Within PBE+D3(BJ), Sb2S3 in R-3m, rhombohedral is found to have a calculated E_g of 0.21 eV. In the lab, Sb2S3 (stibnite, Pnma) shows a band gap of 1.72 eV.